Computed values

Formula & Space group & Method & Remark & Result \\
\hline
Nb$_{3}$Ni & Pm$\bar{3}$n & r2SCAN+rVV10 & - & near-Fermi-level density of states (DOS, window half-width ≈ 0.2 eV) 1.065 states/eV per atom \\
SrSb$_{2}$ & P2$_{1}$/m & hybrid DFT (HSE06) & doubtful & calculated energy gap 0.40 eV \\
CoAuSn$_{4}$ & P4/mmm & DFT (r2SCAN) & - & c-axis resistivity–mean free path product 13.77 10⁻¹⁶ Ω m² \\
Ru$_{2}$CoAl$_{3}$ & P4/mmm & AM05 & - & atomic volume 12.6 A^3/atom \\